Within r²SCAN on r²SCAN+rVV10 geometries, a C atom (bonded to O and Ru, and to Ti of the surface) of intact adsorbed tricarbonyl(1,3-cyclohexadiene)ruthenium on bare (100) face of TiN (coverage 0.86 per nm²) is found to have a ground-state Bader charge of C of 0.52 e, a net Bader charge of the core-ionized carbon atom, core-hole charge included of -0.18 e and a screening electrons gained by the adsorbate with the core hole (Bader count, which overstates charge transfer) of 1.08.
A C atom (in a molecule with no bond to the surface; bonded to 3 H and C) of intact adsorbed EtOH on Si(100)-(2×1), with one OH and one H on each dimer, and every OH on the same side of the row (coverage 0.85 per nm²) was studied in r²SCAN on r²SCAN+rVV10 geometries, where its ground-state Bader charge of C equals 0.03 e, its net Bader charge of the core-ionized carbon atom, core-hole charge included equals -1.12 e and its screening electrons gained by the adsorbate with the core hole (Bader count, which overstates charge transfer) equals 0.07.
A C atom (bonded to 3 H and Si; one of 3 alike) of intact adsorbed SiMe3Cl on bare (001) surface of C54-TiSi2 (coverage 0.64 per nm²) was studied in r²SCAN on r²SCAN+rVV10 geometries (remark: the thin slab distorts; the surface is metastable, as it has a lower form; at best metastable, as a reacted form is lower; a charge-transfer final state, so the main line may lie higher), where its net Bader charge of the core-ionized carbon atom, core-hole charge included equals -1.47 e and its screening electrons gained by the adsorbate with the core hole (Bader count, which overstates charge transfer) equals 0.59.
Within r²SCAN on r²SCAN+rVV10 geometries, a C atom (bonded to 3 H and C; one of 2 alike) of intact adsorbed tricarbonyl(2,3-dimethylbutadiene)ruthenium on bare W(110) (coverage 0.88 per nm²) (remark: at best metastable, as a reacted form is lower; a charge-transfer final state, so the main line may lie higher) is found to have a net Bader charge of the core-ionized carbon atom, core-hole charge included of -1.14 e and a screening electrons gained by the adsorbate with the core hole (Bader count, which overstates charge transfer) of 0.71.